DFT results

(2×1) Si(001) with H termination everywhere else, band of the Si-Cl stretch of Cl bonded to Si (mixed with the motion of the slab's own bonds; rock of SiH3 bonded to Si; one mode per cell) at the reacting site after the step SiH3Cl(g) → SiH3* + Cl* (at the two atoms of one dimer (bare Si and bare Si)), cell area 2.4 nm² by rev-vdW-DF2 (remark: not checked against measurements; the product may have lower forms) → IIR per cell (E ⊥ surface) 8.1 km/mol
amorphous SiO2 slab bearing 4.1 OH per square nanometer of surface, band of the O-H stretch of weakly hydrogen-bonded OH bonded to Hf and Si (one mode per cell) at the reacting site after the step O-H* + O-Hf(OH)3* → (O)2Hf(OH)2* + H2O (earlier: HfCl4 binds at O-H and loses Cl as HCl, then H2O replaces the grafted group's Cl with OH, releasing HCl (three times)), cell area 1.5 nm² by rev-vdW-DF2 (remark: not checked against measurements; one small patch, and a learned potential made the glass; the product may have lower forms) → IIR per cell (E ⊥ surface) 6.9 km/mol
β-Si3N4(10-10) with 4.5 NH2 and 4.5 NH per nm², band of the wag of NH2 bonded to Si (mixed with the motion of the slab's own bonds; 6 modes per cell) at the reacting site before the step N-H* + HfCl4 → N-HfCl3* + HCl, 1.3 nm² cell by rev-vdW-DF2 (remark: not checked against measurements; less sure, as it couples to atoms that were held) → IIR per cell (E ⊥ surface) 180 km/mol
amorphous InGaZnO4 slab bearing 6.9 OH per square nanometer of surface, band of the Si-O stretch of O bonded to Ga and Si (mixed with the Ga-O stretch of O bonded to Ga and Si; one mode per cell) at the reacting site before the step O-SiH3* + H2O → O-SiH2(OH)* + H2 (earlier: SiH3(NiPr2) binds at O-H and loses NiPr2 as HNiPr2), cell area 1.2 nm² by rev-vdW-DF2 (remark: not checked against measurements; one small patch, and a learned potential made the glass) → IIR per cell (E ⊥ surface) 37 km/mol
hydroxylated alpha-Al2O3 (1-102) carrying 4.1 × 10¹⁴ terminal and 4.1 × 10¹⁴ bridging OH per cm², band of the bend of OH bonded to Al (one mode per cell) at the reacting site before the step O-H* + SiMe3(NMe2) → O-SiMe3* + HNMe2, cell area 1.2 nm² by rev-vdW-DF2 (remark: not checked against measurements) → IIR per cell (E ⊥ surface) 14 km/mol
clean (0001) surface of ruthenium, band of the antisymmetric Ru-N stretch of NH2 bonded to two Ru (one mode per cell) at the reacting site before the step NH2* → NH* + H* (earlier: NH2 is adsorbed alone), cell area 1.0 nm² by rev-vdW-DF2 (remark: not checked against measurements) → IIR per cell (E ⊥ surface) 0.0 km/mol
Ge(100)-(2×1) surface made up of H–Ge–Ge–SH dimers with all SH groups on one side of the row, band of the rock of CH3 bonded to N (mixed with the antisymmetric deformation of CH3 bonded to N; the highest in wavenumber of 3 such; 3 modes per cell) at the reacting site after the step S-H* + Hf(NMe2)4 → S-Hf(NMe2)3* + HNMe2, cell area 1.3 nm² by DFT-PBEsol (remark: not checked against measurements; the product may have lower forms; rough, from few k-points) → IIR per cell (in-plane, x + y) 130 km/mol
clean (111) surface of iridium, band of the symmetric Ir-Al stretch of Al bonded to two C and three Ir (one mode per cell) at the reacting site before the step Cl* + AlMe2* → AlMe2Cl (earlier: AlMe2Cl monomer dissociates at its bond to Cl), cell area 1.0 nm² by r2SCAN+rVV10 (remark: not checked against measurements) → IIR per cell (E ⊥ surface) 4.3 km/mol
hydroxylated m-HfO2(-111) (2.3 terminal OH and 2.3 μ-OH per nm²), band of the O-H stretch of OH bonded to Hf (one mode per cell) at the reacting site before the step O-H* + ZrCl4 → O-ZrCl3* + HCl, cell area 1.3 nm² by rev-vdW-DF2 (remark: not checked against measurements) → IIR per cell (E ⊥ surface) 12 km/mol